Calculated properties

Ag3RhLa4 (Pmm2, No. 25) by optB86b-vdW => computed band gap 0.00 eV
NbTaBa4Li6N8 (C2, No. 5) by LC-ωPBE => onset of strong absorption (10 per μm) 8.835 eV, reflectance at 589 nm 10.77 %, refractive index at 589 nm 1.977, extinction coefficient at 589 nm 0.000, refractive index at 193 nm 2.218, extinction coefficient at 193 nm 0.000
NiCo2NbSi5 (P3m1, No. 156), ε_[1-100] = +0.5%, uniaxial by GFN1-xTB (tight binding) => energy relative to the unstrained cell 0.090 meV/atom, uniaxial stress, positive in tension 0.517 GPa
Mn6CrTi5 (Immm, No. 71), ε_[010] = +3%, uniaxial by LDA (VWN) => density of states within about 0.4 eV of the Fermi level 0.991 states/eV per atom